Compound; Space group; System; Method; Quadrupole coupling constant CQ(²⁷Al) [MHz]; Site spin magnetisation (Voronoi-cell integration) [electrons]
α-aluminum oxide; R3̄c; V(Al)-Si(Al) pair, charge 0, spin 1, about C1 symmetry, nucleus: Al with 6 O at 1.80 to 2.07 Å, 1.94 Å from the atom with the most spin, mean of 2 alike; r²SCAN on HSE06 geometries; 1.98; -0.006